{"compound": "ZnO (zinc oxide)", "system": "Pt dopant on a Zn site, net spin 1 μB at charge +1 and 0 μB at charge 0", "method": "HISS", "remark": "the spin is unsure; from an extrapolated curve; such barriers missed their lab check, and real ones can be far lower", "height of the crossing point above the initial-state minimum in the configuration coordinate diagram, hole capture at q = 0 [eV]": 0.28}
{"compound": "Si₃N₄ on the polar planes of GaN", "system": "Si atom (bonded to 4 N at 1.71 to 1.78 Å; 3.4 Å from the defect's centre; 3.2 Å into the amorphous Si3N4 from the interface at the N face (000-1) of GaN) at an N vacancy (charge +3; 4.0 Å into the amorphous Si3N4 from the interface at the N face (000-1) of GaN) in a stack", "method": "HSE06 ΔSCF", "remark": "atoms' shifts narrowly missed their lab check; one small model of the interface; the frozen core made Si's shifts 12% too large in test molecules", "Si 2p core-level shift (CLS) referenced to the same atom in the defect-free cell [eV]": 1.75}
{"compound": "reaction Ru(C6H6)(chd)* + O* → Ru(chd)* + cyclo[CH(O)CHCHCHCHCH]* on Ru(10-11)", "system": "chd: 1,3-cyclohexadiene", "method": "harmonic transition-state theory on optB88-vdW//rev-vdW-DF2", "remark": "the same calculation in rev-vdW-DF2 missed its lab check on barriers; an adsorbate's ring lies on the surface, and has nearly left its metal; only an estimate, as no saddle converged", "base-10 logarithm of the per-site reverse rate constant in s⁻¹ at 300 °C and unit coverages": -13.7}
{"compound": "cubic perovskite STO", "system": "Ga dopant on a Ti site, with the pure elements as reservoirs", "method": "HSE06", "remark": "a hybrid suits this metal reservoir poorly; not checked against measurements", "defect formation energy at the valence band maximum (q = +1) [eV]": 5.56}